{"formula": "BaZnO2", "sg": "P3121, #152", "xc": "r²SCAN+rVV10", "theoretical energy gap [eV]": 2.82}
{"formula": "IrRhCo10Ni2", "sg": "Pm, #6", "xc": "PBEsol", "average distance between Rh and its 12 nearest neighbours [Å]": 2.556, "average distance between Ir and its 12 nearest neighbours [Å]": 2.553}
{"formula": "Mo2C", "sg": "Pnnm", "case": "(010) surface, 5.2 Å film", "xc": "optB88-vdW", "remark": "doubtful: it includes the strain energy of another functional's geometry", "surface energy [J m⁻²]": 3.17}
{"formula": "Co2Hf3Ge4", "sg": "C2/m", "case": "Ga substituting for Ge (3-fold site), 1 in 16", "xc": "r²SCAN+rVV10", "remark": "doubtful: the cells may be in different spin or electronic states, so their differences needn't come from the stated change", "electronic density of states near the Fermi level (within about 0.4 eV) [states/eV per atom]": 0.378, "net magnetic moment of the simulation cell (spin only) [Bohr magnetons]": 6.785}
{"formula": "Al7P6As", "sg": "R3m", "case": "neutral P vacancy (site 3 of 6), 56-atom cell, from the pure elements", "xc": "LDA", "remark": "doubtful: it includes the strain energy of another functional's geometry", "E_form [eV]": 4.24}
{"formula": "IrPt4Ni7", "sg": "P-3m1, #164", "xc": "LDA", "remark": "doubtful: it includes the strain energy of another functional's geometry", "formation energy from the elements [eV atom⁻¹]": 0.02}
{"formula": "ordered Ba0.5Sr1.5Cu", "sg": "C2/m, #12", "case": "(110) face, 12.5 Å film", "xc": "vdW-DF2", "theoretical energy gap [eV]": 0.00}
{"formula": "BaCu2P2", "sg": "P4/nmm, #129", "case": "(100) face, 6.3 Å film", "xc": "vdW-DF-cx", "E_vac − E_F [eV]": 3.48}
{"formula": "Ga3NPSb", "sg": "P3m1", "xc": "PBEsol", "stiffness matrix element C33 [GPa]": 154.8, "stiffness matrix element C44 [GPa]": 30.13, "Poisson's ratio ν_H in the Hill approximation": 0.314, "longitudinal sound velocity v_l (polycrystalline) [km/s]": 4.721, "isotropic aggregate V_S [km/s]": 2.456, "elastic-constant Debye temperature T_D [K]": 303.8}
{"formula": "Ga2AlP3", "sg": "Pm, #6", "xc": "SCAN+rVV10", "theoretical largest eigenvalue gap in the neighborhood of the Fermi level [eV]": 1.840, "theoretical E_gap (HOMO-LUMO) [eV]": 1.840}
{"formula": "CaNiO3", "sg": "I4/mcm, #140", "case": "(100) face, 10.1 Å film", "xc": "PBEsol+DMFT", "largest paramagnetic-state d-shell local moment at long times [Bohr magnetons]": 0.149, "highest instantaneous on-site magnetic moment of the d electrons [Bohr magnetons]": 1.268, "ratio of the quasiparticle effective mass to the band mass": 1.204}
{"formula": "CuIrRu8Ni6", "sg": "C2/m, #12", "xc": "PBEsol", "electronic density of states near the Fermi level (within about 0.4 eV) [states/eV per atom]": 1.323, "Voigt–Reuss–Hill shear modulus [GPa]": 140.0, "isotropic Young's modulus in the Voigt–Reuss–Hill (VRH) scheme [GPa]": 361.0, "highest phonon frequency at q = 0 for the cell used in the calculation [cm⁻¹]": 265.6, "excess enthalpy over a mechanical mixture of P2/m CuRu4Ni3 and P2/m IrRu4Ni3 [meV atom⁻¹]": 4.110, "Poisson's ratio ν_H in the Hill approximation": 0.289}
{"formula": "In4P2AsSb", "sg": "P-4m2, #115", "case": "neutral antisite arsenic on the phosphorus sublattice (AsP), 32-atom cell, from the pure elements", "xc": "HSE06", "E_form [eV]": -0.11}
{"formula": "AuAlS2", "sg": "P2/c, #13", "case": "(110) face, 6.3 Å film", "xc": "LDA", "remark": "doubtful: it includes the strain energy of another functional's geometry", "surface energy [J m⁻²]": 1.02}
{"formula": "Cs2InBiI6", "sg": "R-3, #148", "xc": "r²SCAN", "formation energy from the elements [eV atom⁻¹]": -1.21}
{"formula": "LaCu2Zn4", "sg": "I4/mmm", "case": "(101) surface, 12.1 Å film", "xc": "HSE06", "theoretical energy gap [eV]": 0.00}